Computed values

With r2SCAN meta-GGA, we obtain for Tb3InS6 (space group Pnnm) a bulk modulus of 87 GPa.
With r2SCAN meta-GGA, we obtain for monoclinic Zr-Ir-Pt compound Zr<sub>4</sub>Ir<sub>3</sub>Pt (space group Pm) a bulk modulus of 174 GPa.
With r2SCAN+rVV10, we obtain for NdTe2Se (space group Cmcm) a bulk modulus of 49 GPa.
With r2SCAN meta-GGA, we obtain for orthorhombic K<sub>2</sub>SnCl<sub>4</sub>·H<sub>2</sub>O (space group Pnma) a bulk modulus of 14 GPa.
With r2SCAN meta-GGA, we obtain for cubic LaAg<sub>3</sub>Ti<sub>4</sub>O<sub>12</sub> (lanthanum silver titanium oxide) (space group Im-3) a bulk modulus of 209 GPa.
With r2SCAN meta-GGA, we obtain for Y2AgGe (space group Amm2) a bulk modulus of 76 GPa.
With r2SCAN+rVV10, we obtain for monoclinic AgNb<sub>2</sub>Se<sub>4</sub>S<sub>2</sub> (space group C2/m) a bulk modulus of 40 GPa.
With r2SCAN meta-GGA, we obtain for copper manganese indium selenide (Cu2MnInSe4) (space group I-42m) a bulk modulus of 61 GPa.